First-principles data

crystal & case & theory & remark & result \\
\hline
an isolated pair of neutral F atoms & lowest electronic state found, classical scattering by the repulsive part of the potential, F striking F at rest, by laboratory energy & scalar-relativistic r²SCAN & not checked against measurements & cross-section for nuclear stopping at an energy of 200 eV 142 eV Å²; cross-section for nuclear stopping at an energy of 600 eV 241 eV Å²; cross-section for nuclear stopping at an energy of 2000 eV 354 eV Å²; cross-section for nuclear stopping at an energy of 6000 eV 385 eV Å² \\
neutral Br atom interacting with a neutral Bi atom in vacuum & lowest electronic state obtained, classical binary collision, repulsive part of the potential only, bismuth on bromine at rest, incident energy in the lab frame & scalar-relativistic r²SCAN & not checked against measurements & cross-section for nuclear stopping at an energy of 362 eV 798 eV Å²; cross-section for nuclear stopping at an energy of 1085 eV 1520 eV Å²; cross-section for nuclear stopping at an energy of 3615 eV 2860 eV Å²; cross-section for nuclear stopping at an energy of 10846 eV 4670 eV Å² \\